Calculated properties

According to r²SCAN+rVV10 shifted to the HSE06 gap, Rb₂NbOCl₅ (#107) has a threshold energy for direct absorption of 1 per micrometer of 3.66 eV, a calculated blueshift of the absorption onset from the bandgap of 0.46 eV, a threshold energy for direct absorption of 10 per micrometer of 4.12 eV, an α_direct at λ = 589 nm of 0.00 per μm and a theoretical maximum power conversion efficiency of a 0.5 μm thick solar cell from direct absorption of 0.8 %. At the r²SCAN shifted to the HSE06 gap level, TlHIF₇ (#2) shows a threshold energy for direct absorption of 1 per micrometer of 5.84 eV, a calculated blueshift of the absorption onset from the bandgap of 0.13 eV, a threshold energy for direct absorption of 10 per micrometer of 6.01 eV, an α_direct at λ = 589 nm of 0.00 per μm and a theoretical maximum power conversion efficiency of a 0.5 μm thick solar cell from direct absorption of 0.0 %. According to r²SCAN+rVV10 shifted to the HSE06 gap, C₁₁H₁₀N₂O₆ (#2) has a threshold energy for direct absorption of 1 per micrometer of 3.38 eV, a calculated blueshift of the absorption onset from the bandgap of 0.01 eV, a threshold energy for direct absorption of 10 per micrometer of 3.38 eV, an α_direct at λ = 589 nm of 0.00 per μm and a theoretical maximum power conversion efficiency of a 0.5 μm thick solar cell from direct absorption of 1.5 %. According to r²SCAN shifted to the HSE06 gap, Ba2CaB6O12 (R-3c) has a threshold energy for direct absorption of 1 per micrometer of 7.30 eV, a calculated blueshift of the absorption onset from the bandgap of 0.53 eV, a threshold energy for direct absorption of 10 per micrometer of 8.26 eV, an α_direct at λ = 589 nm of 0.00 per μm and a theoretical maximum power conversion efficiency of a 0.5 μm thick solar cell from direct absorption of 0.0 %. At the r²SCAN+rVV10 shifted to the HSE06 gap level, C₂₄H₁₉NO₅S (#1) shows a threshold energy for direct absorption of 1 per micrometer of 3.78 eV, a calculated blueshift of the absorption onset from the bandgap of 0.11 eV, a threshold energy for direct absorption of 10 per micrometer of 4.16 eV, an α_direct at λ = 589 nm of 0.00 per μm and a theoretical maximum power conversion efficiency of a 0.5 μm thick solar cell from direct absorption of 0.3 %. At the r²SCAN shifted to the HSE06 gap level, BaSc₄Si₅O₁₇ (#11) shows a threshold energy for direct absorption of 1 per micrometer of 6.64 eV, a calculated blueshift of the absorption onset from the bandgap of 0.19 eV, a threshold energy for direct absorption of 10 per micrometer of 7.06 eV, an α_direct at λ = 589 nm of 0.00 per μm and a theoretical maximum power conversion efficiency of a 0.5 μm thick solar cell from direct absorption of 0.0 %. According to r²SCAN shifted to the HSE06 gap, ZnSn₂O₂(PO₄)₂ (#43) has a threshold energy for direct absorption of 1 per micrometer of 5.05 eV, a calculated blueshift of the absorption onset from the bandgap of 0.35 eV, a threshold energy for direct absorption of 10 per micrometer of 6.21 eV, an α_direct at λ = 589 nm of 0.00 per μm and a theoretical maximum power conversion efficiency of a 0.5 μm thick solar cell from direct absorption of 0.0 %. According to r²SCAN+rVV10 shifted to the HSE06 gap, C₁₄H₁₀Cl₄Fe₂N₈ (#14) has a threshold energy for direct absorption of 1 per micrometer of 3.00 eV, a calculated blueshift of the absorption onset from the bandgap of 0.05 eV, a threshold energy for direct absorption of 10 per micrometer of 3.46 eV, an α_direct at λ = 589 nm of 0.00 per μm and a theoretical maximum power conversion efficiency of a 0.5 μm thick solar cell from direct absorption of 4.4 %. According to r²SCAN+U shifted to the HSE06 gap, Ca₂BiMnO₆ (#36) has a threshold energy for direct absorption of 1 per micrometer of 3.09 eV, a calculated blueshift of the absorption onset from the bandgap of 0.09 eV, a threshold energy for direct absorption of 10 per micrometer of 3.51 eV, an α_direct at λ = 589 nm of 0.00 per μm and a theoretical maximum power conversion efficiency of a 0.5 μm thick solar cell from direct absorption of 3.5 %. At the r²SCAN shifted to the HSE06 gap level, NaLiReF6 (P-31c) shows a threshold energy for direct absorption of 1 per micrometer of 7.87 eV, a calculated blueshift of the absorption onset from the bandgap of 3.69 eV, a threshold energy for direct absorption of 10 per micrometer of 7.92 eV, an α_direct at λ = 589 nm of 0.00 per μm and a theoretical maximum power conversion efficiency of a 0.5 μm thick solar cell from direct absorption of 0.0 %. According to r²SCAN shifted to the HSE06 gap, RbGd(SO4)2·H2O (P21/c) has a threshold energy for direct absorption of 1 per micrometer of 7.41 eV, a calculated blueshift of the absorption onset from the bandgap of 0.02 eV, a threshold energy for direct absorption of 10 per micrometer of 9.76 eV, an α_direct at λ = 589 nm of 0.00 per μm and a theoretical maximum power conversion efficiency of a 0.5 μm thick solar cell from direct absorption of 0.0 %. According to r²SCAN+rVV10 shifted to the HSE06 gap, C₉H₁₃ClNO₂P (#2) has a threshold energy for direct absorption of 1 per micrometer of 5.41 eV, a calculated blueshift of the absorption onset from the bandgap of 0.19 eV, a threshold energy for direct absorption of 10 per micrometer of 5.45 eV, an α_direct at λ = 589 nm of 0.00 per μm and a theoretical maximum power conversion efficiency of a 0.5 μm thick solar cell from direct absorption of 0.0 %. According to r²SCAN shifted to the HSE06 gap, PbZr₃O₇ (#11) has a threshold energy for direct absorption of 1 per micrometer of 4.74 eV, a calculated blueshift of the absorption onset from the bandgap of 0.50 eV, a threshold energy for direct absorption of 10 per micrometer of 5.19 eV, an α_direct at λ = 589 nm of 0.00 per μm and a theoretical maximum power conversion efficiency of a 0.5 μm thick solar cell from direct absorption of 0.0 %. According to r²SCAN shifted to the HSE06 gap, Cu₂GaAlO₂(AsO₄)₂ (#4) has a threshold energy for direct absorption of 1 per micrometer of 4.44 eV, a calculated blueshift of the absorption onset from the bandgap of 0.03 eV, a threshold energy for direct absorption of 10 per micrometer of 4.55 eV, an α_direct at λ = 589 nm of 0.00 per μm and a theoretical maximum power conversion efficiency of a 0.5 μm thick solar cell from direct absorption of 0.0 %. At the r²SCAN shifted to the HSE06 gap level, MgAlO(AsO4) (C2/c) shows a threshold energy for direct absorption of 1 per micrometer of 4.78 eV, a calculated blueshift of the absorption onset from the bandgap of 0.27 eV, a threshold energy for direct absorption of 10 per micrometer of 6.36 eV, an α_direct at λ = 589 nm of 0.00 per μm and a theoretical maximum power conversion efficiency of a 0.5 μm thick solar cell from direct absorption of 0.0 %. According to r²SCAN+rVV10 shifted to the HSE06 gap, C₉H₇NO₂ (#4) has a threshold energy for direct absorption of 1 per micrometer of 3.67 eV, a calculated blueshift of the absorption onset from the bandgap of 0.00 eV, a threshold energy for direct absorption of 10 per micrometer of 4.31 eV, an α_direct at λ = 589 nm of 0.00 per μm and a theoretical maximum power conversion efficiency of a 0.5 μm thick solar cell from direct absorption of 0.6 %. According to r²SCAN+rVV10 shifted to the HSE06 gap, Sr₆Br₇Cl₅ (#38) has a threshold energy for direct absorption of 1 per micrometer of 6.18 eV, a calculated blueshift of the absorption onset from the bandgap of 0.28 eV, a threshold energy for direct absorption of 10 per micrometer of 6.89 eV, an α_direct at λ = 589 nm of 0.00 per μm and a theoretical maximum power conversion efficiency of a 0.5 μm thick solar cell from direct absorption of 0.0 %. According to r²SCAN+U shifted to the HSE06 gap, alpha-manganese molybdate (#12) has a threshold energy for direct absorption of 1 per micrometer of 3.67 eV, a calculated blueshift of the absorption onset from the bandgap of 0.13 eV, a threshold energy for direct absorption of 10 per micrometer of 3.84 eV, an α_direct at λ = 589 nm of 0.00 per μm and a theoretical maximum power conversion efficiency of a 0.5 μm thick solar cell from direct absorption of 0.7 %. According to r²SCAN+rVV10 shifted to the HSE06 gap, In₄Br₇ (#15) has a threshold energy for direct absorption of 1 per micrometer of 2.94 eV, a calculated blueshift of the absorption onset from the bandgap of 0.11 eV, a threshold energy for direct absorption of 10 per micrometer of 3.81 eV, an α_direct at λ = 589 nm of 0.00 per μm and a theoretical maximum power conversion efficiency of a 0.5 μm thick solar cell from direct absorption of 5.0 %. At the r²SCAN+rVV10 shifted to the HSE06 gap level, Na(CH₄ON₂)Cl·H₂O (#5) shows a threshold energy for direct absorption of 1 per micrometer of 7.13 eV, a calculated blueshift of the absorption onset from the bandgap of 0.57 eV, a threshold energy for direct absorption of 10 per micrometer of 7.52 eV, an α_direct at λ = 589 nm of 0.00 per μm and a theoretical maximum power conversion efficiency of a 0.5 μm thick solar cell from direct absorption of 0.0 %. At the r²SCAN shifted to the HSE06 gap level, K3Mo2O6F3 (P63/mmc) shows a threshold energy for direct absorption of 1 per micrometer of 5.74 eV, a calculated blueshift of the absorption onset from the bandgap of 0.40 eV, a threshold energy for direct absorption of 10 per micrometer of 5.80 eV, an α_direct at λ = 589 nm of 0.00 per μm and a theoretical maximum power conversion efficiency of a 0.5 μm thick solar cell from direct absorption of 0.0 %. At the r²SCAN+rVV10 shifted to the HSE06 gap level, KF·2H2O (Pmc21) shows a threshold energy for direct absorption of 1 per micrometer of 7.62 eV, a calculated blueshift of the absorption onset from the bandgap of 0.35 eV, a threshold energy for direct absorption of 10 per micrometer of 8.81 eV, an α_direct at λ = 589 nm of 0.00 per μm and a theoretical maximum power conversion efficiency of a 0.5 μm thick solar cell from direct absorption of 0.0 %. At the r²SCAN+U shifted to the HSE06 gap level, Li₃Mn₃Ti₂O₁₀ (#2) shows a threshold energy for direct absorption of 1 per micrometer of 2.96 eV, a calculated blueshift of the absorption onset from the bandgap of 0.07 eV, a threshold energy for direct absorption of 10 per micrometer of 3.34 eV, an α_direct at λ = 589 nm of 0.00 per μm and a theoretical maximum power conversion efficiency of a 0.5 μm thick solar cell from direct absorption of 4.9 %. According to r²SCAN+rVV10 shifted to the HSE06 gap, K8HBr3Cl4 (R-3m) has a threshold energy for direct absorption of 1 per micrometer of 4.89 eV, a calculated blueshift of the absorption onset from the bandgap of 0.26 eV, a threshold energy for direct absorption of 10 per micrometer of 5.11 eV, an α_direct at λ = 589 nm of 0.00 per μm and a theoretical maximum power conversion efficiency of a 0.5 μm thick solar cell from direct absorption of 0.0 %.